Computed values

triclinic Al2Cs2OSe3 (P-1), (010) surface
functional: r²SCAN
surface energy: 0.15 J/m²

rhombohedral Sc2B2C (R-3m), (10-14) surface
functional: r²SCAN
surface energy: 1.80 J/m²

Co3NiSi4 (R3), (10-11) surface, no spin
functional: r²SCAN
surface energy: 1.70 J/m²

tetragonal NbInO2F (P4/mmm), (112) surface
functional: r²SCAN
surface energy: 0.16 J/m²

cubic RhVTa2 (Fm-3m), (110) surface
functional: r²SCAN
surface energy: 2.65 J/m²

TlIn2S4 (Fd-3m), (110) surface
functional: r²SCAN
surface energy: 0.29 J/m²

trigonal AlAgP2S6 (P-31c), (0001) surface
functional: r²SCAN+rVV10
surface energy: 0.14 J/m²

cubic CuLiAs (F-43m), (210) surface
functional: GGA-PBEsol
surface energy: 0.74 J/m²

tetragonal RhCoFe2 (P4/mmm), (102) surface
functional: r²SCAN
surface energy: 2.31 J/m²

tetragonal ZnLaPO (P4/nmm), (114) surface
functional: r²SCAN+rVV10
surface energy: 1.11 J/m²

trigonal GaInCu2O4 (P-3m1), (10-10) surface
functional: r²SCAN
surface energy: 0.68 J/m²

rhombohedral AlBe4Pt (R-3m), (0001) surface
functional: r²SCAN
surface energy: 1.61 J/m²

hexagonal BeZr2Sc2Y2B11 (P-6m2), (0001) surface
functional: r²SCAN
surface energy: 2.60 J/m²

monoclinic indium tungstate (Pm), (20-1) surface
functional: r²SCAN
surface energy: 0.36 J/m²

BaSrV2O6 (P63/mmc), (11-24) surface
functional: r²SCAN
surface energy: 0.87 J/m²

orthorhombic Rh2V2Ge9 (Imm2), (101) surface
functional: r²SCAN
remark: may be polar
surface energy: 1.26 J/m²

Ba6CeO8 (Fm-3m), (311) surface
functional: r²SCAN
surface energy: 0.71 J/m²

cubic nitrogen trifluoride (P213), (110) surface
functional: r²SCAN+rVV10
remark: perhaps lowered by a distortion
surface energy: 0.06 J/m²

trigonal Ag4Li2Te3 (P-3m1), (01-11) surface
functional: r²SCAN+D4
surface energy: 0.28 J/m²

chalcopyrite BeGeAs2, (116) surface
functional: r²SCAN
surface energy: 1.00 J/m²

beta-zirconium molybdate, (001) surface
functional: r²SCAN
surface energy: 0.56 J/m²

cubic Al4Fe8MnTa3 (Pm-3m), (210) surface
functional: r²SCAN
remark: may be polar
surface energy: 2.75 J/m²

HgAsP (Pna21), (100) surface
functional: r²SCAN
surface energy: 0.38 J/m²

cubic HgNi (Pm-3m), (110) surface, spin-unpolarized
functional: r²SCAN
surface energy: 1.01 J/m²